## Ni2HfTe2 (Pnma)
DFT (r2SCAN) results
mass density: 8.49 g cm⁻³
energy above the convex hull of competing phases: 68 meV per atom
crystal binding energy relative to isolated atoms: 4.63 eV atom⁻¹
electronic density of states at the Fermi level N(E<sub>F</sub>): 0.52 per eV per atom

## Cs2NdIO6 (Fm-3m)
r2SCAN+rVV10 results
mass density: 6.58 g cm⁻³
energy above the convex hull of competing phases: 34 meV per atom

## SnGe2Si5 (R-3m)
DFT (r2SCAN) results
mass density: 3.73 g cm⁻³
energy above the convex hull of competing phases: 77 meV per atom
crystal binding energy relative to isolated atoms: 4.22 eV atom⁻¹

## ScMnCo2 (Fm-3m)
DFT (r2SCAN) results
mass density: 6.83 g cm⁻³
energy above the convex hull of competing phases: 75 meV per atom
crystal binding energy relative to isolated atoms: 4.37 eV atom⁻¹
electronic density of states at the Fermi level N(E<sub>F</sub>): 0.59 per eV per atom

## Sr<sub>2</sub>Tl (P-62m)
DFT (r2SCAN) results
mass density: 5.21 g cm⁻³
energy above the convex hull of competing phases: 17 meV per atom
crystal binding energy relative to isolated atoms: 2.28 eV atom⁻¹
electronic density of states at the Fermi level N(E<sub>F</sub>): 0.43 per eV per atom

## ordered Ag<sub>2</sub>Hf<sub>0.5</sub>Ti<sub>0.5</sub>Se<sub>3</sub> (P3)
r2SCAN+rVV10 results
mass density: 6.77 g cm⁻³
crystal binding energy relative to isolated atoms: 4.07 eV atom⁻¹

## BaPb<sub>2</sub>Co<sub>3</sub>Ge<sub>3</sub>O<sub>12</sub> (P6<sub>3</sub>)
r2SCAN+U results
mass density: 5.76 g cm⁻³

## wurtzite GaSb
r2SCAN+rVV10 results
mass density: 5.60 g cm⁻³
energy above the convex hull of competing phases: 12 meV per atom
crystal binding energy relative to isolated atoms: 3.11 eV atom⁻¹
observed: GaSb (F-43m): density = 5.6137 g/cm³ (single crystal, 298 K), cohesive energy = 2.96 eV per atom (heats of formation)

## SrV<sub>3</sub>O<sub>9</sub> (C222<sub>1</sub>)
DFT (r2SCAN) results
mass density: 2.89 g cm⁻³
energy above the convex hull of competing phases: 127 meV per atom
crystal binding energy relative to isolated atoms: 5.68 eV atom⁻¹

## Y2Ag6O2Br7Cl (P4mm)
DFT (r2SCAN) results
mass density: 5.88 g cm⁻³
energy above the convex hull of competing phases: 32 meV per atom
crystal binding energy relative to isolated atoms: 3.70 eV atom⁻¹

## TiNb<sub>2</sub>O<sub>3</sub> (P4/mmm)
DFT (r2SCAN) results
mass density: 6.47 g cm⁻³
energy above the convex hull of competing phases: 20 meV per atom
crystal binding energy relative to isolated atoms: 6.75 eV atom⁻¹
electronic density of states at the Fermi level N(E<sub>F</sub>): 0.20 per eV per atom

## Cu2Be3O4 (R-3m)
r2SCAN+U results
mass density: 4.56 g cm⁻³
energy above the convex hull of competing phases: 201 meV per atom

## LiTi<sub>4</sub>C<sub>3</sub>ON (R3m)
DFT (r2SCAN) results
mass density: 4.43 g cm⁻³
energy above the convex hull of competing phases: 120 meV per atom
crystal binding energy relative to isolated atoms: 6.49 eV atom⁻¹
electronic density of states at the Fermi level N(E<sub>F</sub>): 0.18 per eV per atom

## Hg<sub>2</sub>In<sub>4</sub>Bi (P-1)
DFT (r2SCAN) results
mass density: 9.29 g cm⁻³
crystal binding energy relative to isolated atoms: 1.81 eV atom⁻¹
electronic density of states at the Fermi level N(E<sub>F</sub>): 0.408 per eV per atom

## ErCo₂B₂C (I4/mmm)
DFT (r2SCAN) results
mass density: 8.36 g cm⁻³
energy above the convex hull of competing phases: 26 meV per atom
electronic density of states at the Fermi level N(E<sub>F</sub>): 0.43 per eV per atom

## NaCd<sub>11</sub>In<sub>2</sub> (Ibam)
DFT (r2SCAN) results
mass density: 7.28 g cm⁻³
energy above the convex hull of competing phases: 30 meV per atom
crystal binding energy relative to isolated atoms: 1.28 eV atom⁻¹
electronic density of states at the Fermi level N(E<sub>F</sub>): 0.25 per eV per atom

## Li<sub>2</sub>B<sub>3</sub>C<sub>13</sub> (P-6m2)
DFT (r2SCAN) results
mass density: 1.97 g cm⁻³
crystal binding energy relative to isolated atoms: 6.77 eV atom⁻¹
electronic density of states at the Fermi level N(E<sub>F</sub>): 0.128 per eV per atom

## Ho<sub>2</sub>HfO<sub>2</sub>N<sub>2</sub> (Pbam)
DFT (r2SCAN) results
mass density: 10.41 g cm⁻³
energy above the convex hull of competing phases: 92 meV per atom

## ordered PbHf<sub>0.75</sub>Ti<sub>0.25</sub>O<sub>3</sub> (Pm)
DFT (r2SCAN) results
mass density: 9.55 g cm⁻³
crystal binding energy relative to isolated atoms: 6.16 eV atom⁻¹

## BiScO3 (R-3)
DFT (r2SCAN) results
mass density: 7.28 g cm⁻³
energy above the convex hull of competing phases: 93 meV per atom
crystal binding energy relative to isolated atoms: 5.44 eV atom⁻¹

## Pt<sub>2</sub>Cu<sub>4</sub>Zn (C2/m)
DFT (r2SCAN) results
mass density: 13.05 g cm⁻³
energy above the convex hull of competing phases: 63 meV per atom
crystal binding energy relative to isolated atoms: 4.27 eV atom⁻¹
electronic density of states at the Fermi level N(E<sub>F</sub>): 0.36 per eV per atom

## Hf<sub>4</sub>CN<sub>3</sub> (I4/mmm)
DFT (r2SCAN) results
mass density: 13.49 g cm⁻³
energy above the convex hull of competing phases: 4 meV per atom
crystal binding energy relative to isolated atoms: 7.67 eV atom⁻¹
electronic density of states at the Fermi level N(E<sub>F</sub>): 0.24 per eV per atom

## IrTe2 (Pnnm)
r2SCAN+rVV10 results
mass density: 10.28 g cm⁻³
crystal binding energy relative to isolated atoms: 4.44 eV atom⁻¹
electronic density of states at the Fermi level N(E<sub>F</sub>): 0.905 per eV per atom
observed: IrTe2 (P-3m1): density = 10.3 g/cm³ (X-ray density)

## Zn<sub>7</sub>BeTe<sub>8</sub> (F-43m)
r2SCAN+rVV10 results
mass density: 5.64 g cm⁻³
energy above the convex hull of competing phases: 9 meV per atom
crystal binding energy relative to isolated atoms: 2.75 eV atom⁻¹

## ZrRuTe (F-43m)
r2SCAN+rVV10 results
mass density: 8.61 g cm⁻³
energy above the convex hull of competing phases: -61 meV per atom
crystal binding energy relative to isolated atoms: 5.89 eV atom⁻¹

## ZrCuPS (P3m1)
DFT (r2SCAN) results
mass density: 4.98 g cm⁻³
energy above the convex hull of competing phases: 1 meV per atom
crystal binding energy relative to isolated atoms: 5.14 eV atom⁻¹

## YGeI (P-3m1)
DFT (r2SCAN) results
mass density: 5.21 g cm⁻³
energy above the convex hull of competing phases: 94 meV per atom
crystal binding energy relative to isolated atoms: 4.20 eV atom⁻¹
electronic density of states at the Fermi level N(E<sub>F</sub>): 0.33 per eV per atom

## ZnZrO<sub>3</sub> (R-3c)
r2SCAN+rVV10 results
mass density: 5.69 g cm⁻³
energy above the convex hull of competing phases: 100 meV per atom
crystal binding energy relative to isolated atoms: 6.09 eV atom⁻¹

## VS<sub>2</sub> (I-4m2)
DFT (r2SCAN) results
mass density: 3.49 g cm⁻³
energy above the convex hull of competing phases: 63 meV per atom
crystal binding energy relative to isolated atoms: 4.51 eV atom⁻¹
electronic density of states at the Fermi level N(E<sub>F</sub>): 0.37 per eV per atom

## SrMn2O3 (Immm)
r2SCAN+U results
mass density: 5.18 g cm⁻³
energy above the convex hull of competing phases: 12 meV per atom

## NaLuF4 (P21/m)
DFT (r2SCAN) results
mass density: 5.62 g cm⁻³
crystal binding energy relative to isolated atoms: 5.35 eV atom⁻¹

## ScGeO (P4/nmm)
DFT-PBEsol results
mass density: 4.82 g cm⁻³
energy above the convex hull of competing phases: 74 meV per atom
electronic density of states at the Fermi level N(E<sub>F</sub>): 0.19 per eV per atom